DFT results

r2SCAN gives bismuth scandate (space group C2/c) a calculated density of 7.28 g/cc, an energy above the convex hull of competing phases of 25 meV per atom and an atomisation energy per atom of 5.51 eV atom⁻¹.
r2SCAN gives dititanium carbide (space group I4_1/amd) a formation energy from the elements of -0.70 eV atom⁻¹.
r2SCAN gives Fe9HoSc2 (space group R-3m) a calculated density of 7.18 g/cc, an energy above the convex hull of competing phases of 12 meV per atom and a density of states at the Fermi level of 0.60 per eV per atom.
r2SCANh predicts that Ga4HgSb4Te (space group R3m) has a calculated electronic band gap of 0.60 eV.
r2SCAN predicts that Ga2IrLi (space group Fm-3m) has a calculated density of 10.27 g/cc, an energy above the convex hull of competing phases of -9 meV per atom, an atomisation energy per atom of 4.13 eV atom⁻¹ and a density of states at the Fermi level of 0.36 per eV per atom.
r2SCAN gives La4ScTe5 (space group R-3m) a γ (most stable face and termination) of 0.43 J/m2.
r2SCAN gives ordered InSb0.5As0.5 (space group P-4m2) an average volume per atom of 31.8 Å^3/atom.
HSEsol predicts that CuIn8Te16Y7 (space group Cm) has a formation energy from the elements of -1.00 eV atom⁻¹.
r2SCAN+rVV10 predicts that ordered MgTe0.25Se0.75 (space group R-3m) has a calculated density of 4.43 g/cc, an energy above the convex hull of competing phases of 37 meV per atom and an atomisation energy per atom of 3.55 eV atom⁻¹.
HSE06 predicts that Ba8La15O32Rh (space group R-3m) has a calculated density of 5.66 g/cc and an energy above the convex hull of competing phases of 41 meV per atom.
r2SCAN predicts that Au2BaPd3 (space group Cmmm) (slab: large) (remark: −0.47 eV and −0.61 eV on other faces) has a H adsorption energy (r2SCAN) of -0.82 eV.
r2SCAN+U gives a (1-10) slab of Fe2Mg2O24P5Ti2V (space group P1) a γ_surf of 0.75 J/m2.
r2SCAN predicts that D019 Co3W (space group P6_3/mmc) has a net magnetization of 0.00 μB per atom.
PBEsol predicts that a (210) slab of AuSc2 (space group Pnma) has a work function Φ of 3.73 eV.
r2SCAN+rVV10 gives AlCu2GaTe4 (space group I-4) an ionisation energy of a hydrogen-like donor of 25.0 meV, a donor Bohr radius of 24.7 Å and an effective static dielectric constant seen by a point charge of 11.6.
r2SCAN, with faces that a learned potential relaxed and DFT didn't predicts that Co4GaY4 (space group C2/m) has an E_f (5 nm NP, from slabs relaxed by MLIP, not DFT) of 0.013 eV atom⁻¹.
r2SCAN+rVV10 predicts that Cu2RbSb2 (space group I4/mmm) has an average volume per atom of 23.6 Å^3/atom.
HSE06+D3 predicts that arsenic triselenide (space group Pnma) has a net magnetization of 0.00 μB per atom.
PBEsol predicts that pentacopper silicide (space group P-62m) has a net magnetization of 0.00 μB per atom.
r2SCAN+rVV10 predicts that a neutral V_Ag center in AgSb4Se7 (space group P-3m1) has a change in total supercell magnetisation on introducing a vacancy of 0.00 μ_B.
r2SCAN predicts that a (101) slab of In2LaPd2 (space group P2_1/m) has a γ_surf of 1.01 J/m2.
r2SCAN gives the (01-11) surface of Ba4Ta2O9 (space group P321) a γ_surf of 0.88 J/m2.
r2SCAN gives O12TeW3 (space group P1) a bulk elastic modulus of 64 GPa.
r2SCAN gives a (10-10) slab of C2O4Ti9 (space group P-3c1) a γ_surf of 1.95 J/m2.
r2SCAN+rVV10 gives Cd5Cl6MgP2 (space group P-3m1) a bulk elastic modulus of 41 GPa.
r2SCAN predicts that Ga6Si5 (space group R-3c) has a formation energy from the elements of 0.15 eV atom⁻¹.
HSE06 predicts that Mo15O48TaY16 (space group P-1) has a calculated density of 6.54 g/cc.
r2SCAN+U gives tusionite (B2MnO6Sn) a rigidity modulus of 73 GPa and an elastic modulus of 189 GPa.
r2SCAN predicts that Ir2V (space group I4_1/amd) has a root mean square Fermi velocity of 3.63 10⁵ m/s, an ωp (E ∥ a) of 4.34 eV, an ωp,b of 4.34 eV and a Drude plasma frequency for E ∥ c of 3.25 eV.
the study of adsorption in HSE06 (starting from r2SCAN+rVV10's structures) gives a (010) slab of Ag2HgSeSiTe3 (space group Cm) a HSE06-calculated oxygen adsorption energy ΔE_O of 0.62 eV, a HSE06-calculated sulfur adsorption energy ΔE_S of 0.44 eV and a HSE06 adsorption energy difference ΔE_O* − ΔE_S* of 0.18 eV.
r2SCAN+rVV10 predicts that the (021) surface of AgTe5 (space group Cmcm) has a γ_surf of 0.38 J/m2.
r2SCAN predicts that a (10-3) slab of C16HfNb8Ta7 (space group P-1) has a γ_surf of 1.66 J/m2.